Calculated properties

When rock-salt HfC (Fm3̄m, No. 225) (-2% [001] uniaxial strain) is calculated with PET-MAD-S 1.6 (machine-learned potential) (remark: without LO-TO splitting), the highest zone-center phonon is 477 cm-1.

When ordered AlTe₀.₃₇₅Se₀.₃₇₅S₀.₂₅ (P3m1, No. 156) is calculated with MACE-MPA-0+D3(BJ) (machine-learned potential) (remark: without LO-TO splitting), the highest zone-center phonon is 408 cm-1.